Calculated properties

We ran transition-state theory on HSE06-D3(BJ)//r2SCAN+rVV10 on the reaction Ge2H6 → GeH2(GeH3)* + H* (opening one of the surface's Si-O bonds) on dried amorphous SiO2, with strained, exposed Si and 1.4 free OH per nm² (1.45 nm² cell, gas at 10 Pa) (remark: r2SCAN+rVV10 missed its lab check on sticking probabilities; one patch of a glass that a learned potential made; the product can fall back, so it assumes a further step that takes 1 s; the slab has a lower form) and found that its log10 of the net rate per site in s⁻¹, ignoring competing reactions (150 °C) is -1.7, its log10 of the net rate per site in s⁻¹, ignoring competing reactions (250 °C) is -2.3, its log10 of the net rate per site in s⁻¹, ignoring competing reactions (350 °C) is -3.9 and its log10 of the net rate per site in s⁻¹, ignoring competing reactions (450 °C) is -5.1. We ran transition-state theory on rev-vdW-DF2//r2SCAN+rVV10 on the reaction HfCp(NMe2)3 → Hf(C5H5)(NMe2)2* + NMe2* (HfCp(NMe2)3 = (cyclopentadienyl)tris(dimethylamido)hafnium) at a full inhibitor layer of trimethylamine (bound by NMe3 → C3H8N* + ½ H2; 3.2 per nm²) on clean Ru(0001) surface (surface cell area 1.57 nm², p = 10 Pa) (remark: not checked against measurements; a product has no bond to the surface, and might desorb; from a constrained structure, not a true saddle; other bonds change too; the inhibitors move aside, over an unknown barrier; the product can fall back, so it assumes a further step that takes 1 s; with estimated vibrations) and found that its log10 of the net rate per site in s⁻¹, ignoring competing reactions (150 °C) is -31.0, its log10 of the net rate per site in s⁻¹, ignoring competing reactions (250 °C) is -29.0 and its log10 of the net rate per site in s⁻¹, ignoring competing reactions (350 °C) is -27.6. We ran transition-state theory on optB88-vdW//r2SCAN+rVV10 on the reaction Hf(NO3)4 → HfN4O12* (with its ring open) at a full inhibitor layer of bis(dimethylamino)dimethylsilane (bound by SiMe2(NMe2)2 → SiC4H12N* + C2H6N*; 1.3 per nm²) on clean W(110) surface (surface cell area 1.48 nm², p = 10 Pa) (remark: not checked against measurements; a product has no bond to the surface, and might desorb; other bonds change too; the adsorbed precursor is ionized, so this holds only at about one per cell; with estimated vibrations) and found that its log10 of the net rate per site in s⁻¹, ignoring competing reactions (150 °C) is 4.1, its log10 of the net rate per site in s⁻¹, ignoring competing reactions (250 °C) is 4.0 and its log10 of the net rate per site in s⁻¹, ignoring competing reactions (350 °C) is 4.0. We ran transition-state theory on r2SCAN+rVV10 on the reaction PCl3 → PCl2(HO)* + Cl* (in which its P-Cl bond parts, with what it took from the surface in brackets) on non-crystalline Al2O3 with 7.2 surface OH groups per square nanometer (surface cell area 1.11 nm², p = 10 Pa) (remark: this method missed its lab check on sticking probabilities; a product has no bond to the surface, and might desorb; includes a surface proton's move; no saddle was found; one patch of a glass that a learned potential made; the product can fall back, so it assumes a further step that takes 1 s; the slab has a lower form) and found that its log10 of the net rate per site in s⁻¹, ignoring competing reactions (150 °C) is 2.1, its log10 of the net rate per site in s⁻¹, ignoring competing reactions (250 °C) is -0.7, its log10 of the net rate per site in s⁻¹, ignoring competing reactions (350 °C) is -2.6 and its log10 of the net rate per site in s⁻¹, ignoring competing reactions (450 °C) is -4.0. When the reaction N-H* + MoF6 → N-MoF5* + HF on NH2/NH-terminated amorphous Si3N4 (4.3 NH2/nm², 4.3 NH/nm²) (surface cell area 1.16 nm², p = 10 Pa) is calculated with transition-state theory on HSE06-D3(BJ)//r2SCAN+rVV10 (remark: r2SCAN+rVV10 missed its lab check on sticking probabilities; a lower path may exist; its edge-sharing tetrahedra may be unusually reactive; one patch of a glass that a learned potential made; the slab has a lower form), the log10 of the net rate per site in s⁻¹, ignoring competing reactions (150 °C) is 4.2, the log10 of the net rate per site in s⁻¹, ignoring competing reactions (250 °C) is 3.5, the log10 of the net rate per site in s⁻¹, ignoring competing reactions (350 °C) is 2.8 and the log10 of the net rate per site in s⁻¹, ignoring competing reactions (450 °C) is 2.3. When the reaction WCl5 → WCl4* + Cl* at a full inhibitor layer of butanethiol (bound by BuSH → C4H9S* + ½ H2; 5.6 per nm²) on clean TiN (100) facet (surface cell area 1.78 nm², p = 10 Pa) is calculated with transition-state theory on r2SCAN+rVV10 (remark: not checked against measurements; from a constrained structure, not a true saddle; other bonds change too; the inhibitors move aside, over an unknown barrier; the product can fall back, so it assumes a further step that takes 1 s; the reference layer relaxed to a lower form; the top may be a constrained point on the way into the layer; with estimated vibrations), the log10 of the net rate per site in s⁻¹, ignoring competing reactions (250 °C) is -23.2, the log10 of the net rate per site in s⁻¹, ignoring competing reactions (400 °C) is -21.4 and the log10 of the net rate per site in s⁻¹, ignoring competing reactions (550 °C) is -20.2. When the reaction [O]* + Mo(CO)6 → [O]Mo(CO)5* + CO at a full inhibitor layer of CF3COOH (bound by CF3COOH → C2OF3* + O* + ½ H2; 3.9 per nm²), less one molecule per cell, on clean Mo(110) surface (surface cell area 1.54 nm², p = 10 Pa) is calculated with transition-state theory on r2SCAN+rVV10 (remark: not checked against measurements; no saddle was found; the products lie above the transition state; with estimated vibrations), the log10 of the net rate per site in s⁻¹, ignoring competing reactions (150 °C) is -2.9, the log10 of the net rate per site in s⁻¹, ignoring competing reactions (250 °C) is -1.9 and the log10 of the net rate per site in s⁻¹, ignoring competing reactions (350 °C) is -1.4. We ran transition-state theory on rev-vdW-DF2//r2SCAN+rVV10 on the reaction Ru(EtCp)2 → Ru(EtCp)* + EtCp* (Ru(EtCp)2 = bis(ethylcyclopentadienyl)ruthenium) at a full inhibitor layer of butylamine (bound by BuNH2 → C4H10N* + ½ H2; 6.1 per nm²) on clean Cu(111) surface (surface cell area 1.48 nm², p = 10 Pa) (remark: not checked against measurements; a surface atom is drawn up, over an unknown barrier; from a constrained structure, not a true saddle; its electronic state is in doubt; the final products' energy is unknown; with estimated vibrations) and found that its log10 of the net rate per site in s⁻¹, ignoring competing reactions (150 °C) is -47.5, its log10 of the net rate per site in s⁻¹, ignoring competing reactions (250 °C) is -38.5 and its log10 of the net rate per site in s⁻¹, ignoring competing reactions (350 °C) is -32.4. We ran transition-state theory on r2SCAN+rVV10 on the reaction O-H* + Si(nPr)(OMe)3 → O-Si(nPr)(OMe)2* + MeOH (Si(nPr)(OMe)3 = trimethoxy(propyl)silane) on amorphous HfO2 with 6.7 OH per nm² (1.19 nm² cell, gas at 10 Pa) (remark: this method missed its lab check on sticking probabilities; one patch of a glass that a learned potential made; other bonds change too) and found that its log10 of the net rate per site in s⁻¹, ignoring competing reactions (150 °C) is 3.5, its log10 of the net rate per site in s⁻¹, ignoring competing reactions (250 °C) is 2.4, its log10 of the net rate per site in s⁻¹, ignoring competing reactions (350 °C) is 1.1 and its log10 of the net rate per site in s⁻¹, ignoring competing reactions (450 °C) is 0.1.